Formula	Symmetry	Case	Method	Remark	Result
trigonal Pt3CuSn4	P-3m1, #164	-	r2SCAN meta-GGA	-	K_0 126 GPa
RbInO2	R-3m	-	r2SCAN+rVV10	-	heat of formation -1.81 eV atom⁻¹
tetragonal YZrN2	P4/nmm, #129	-	r2SCAN meta-GGA	-	average volume per atom 13.2 Å³/atom
rhombohedral KScSe2	R-3m, #166	start: r²SCAN	G0W0@r2SCAN	-	smallest vertical quasi-particle gap at the G₀W₀ level with an r²SCAN reference 3.78 eV; difference between the direct and fundamental band gaps (G0W0 from r2SCAN) 0.75 eV
Mn4Ni7Si6	Im-3m	-	r2SCAN meta-GGA	-	total magnetic moment per atom 0.00 μB per atom
tetragonal NiThN2	I4/mcm, #140	-	r2SCAN meta-GGA	-	density ρ 10.34 g/cc; formation energy with respect to competing phases 23 meV per atom; atomization energy per atom 6.11 eV atom⁻¹; total density of states (TDOS) at E_F 0.23 per eV per atom
V3Ga2N2	P-6m2	-	r2SCAN meta-GGA	-	density ρ 6.63 g/cc; formation energy with respect to competing phases 99 meV per atom; atomization energy per atom 5.00 eV atom⁻¹; total density of states (TDOS) at E_F 0.59 per eV per atom
orthorhombic Fe4ZnC2	Pnma, #62	-	r2SCAN meta-GGA	-	heat of formation 0.23 eV atom⁻¹
tetragonal PbLa2Se4	I-42d, #122	neutral point defect V(Se)	r2SCAN+rVV10	-	change in net magnetic moment per vacancy 0.00 μ_B
CuAl3PN5	P21	-	a fit to the RPA's screening (on r2SCAN's bands)	-	range-separation parameter 1.42 Å⁻¹
monoclinic MgCd5Sn6As12	C2, #5	-	HSE06 hybrid DFT	-	calculated band gap with SOC 0.31 eV; density ρ 5.38 g/cc; formation energy with respect to competing phases 0 meV per atom
TaSi2P2SeS	Pnma	(100) surface	r2SCAN meta-GGA	-	surface formation energy 0.04 J/m2
Nd2Te3O12	C2/c	-	r2SCAN meta-GGA	-	elastic shear modulus 60 GPa; Young modulus 146 GPa
SnGe20Si11	I-42m	(111) surface	r2SCAN meta-GGA	may be polar	surface formation energy 1.31 J/m2
Ca3Ta4O12F2	R-3m	-	r2SCAN+U ΔSCF, scaled to measurement	-	est. first 4f-to-5d transition energy of Ce(III) in absorption 3.65 eV
hexagonal Pd6Ge2Te	P-62m, #189	-	r2SCAN+rVV10	-	total magnetic moment per atom 0.00 μB per atom
tetragonal Ba4Mo3O10	I4/mmm, #139	-	r2SCAN meta-GGA	-	heat of formation -2.67 eV atom⁻¹
cubic Ca4Ru6O19	I23, #197	neutral point defect V(O)	r2SCAN meta-GGA	-	change in net magnetic moment per vacancy 1.99 μ_B
triclinic K4Na2LiAl3Ge2O12	P1, #1	-	r2SCAN meta-GGA	-	heat of formation -2.35 eV atom⁻¹
SrZn3Ti4O12	Im-3	-	r2SCAN meta-GGA	-	K_0 219 GPa
Cu8P2S5	Pmn21	-	r2SCAN meta-GGA	-	heat of formation -0.20 eV atom⁻¹
hexagonal MgTiS2	P6_3/mmc, #194	-	r2SCAN meta-GGA	-	calculated band gap E_g 0.50 eV
Sc4Ti2C5	C2/m	-	r2SCAN meta-GGA	-	calculated band gap E_g 0.00 eV
beta-OsP4	P-1, #2	-	r2SCAN meta-GGA	-	average volume per atom 15.7 Å³/atom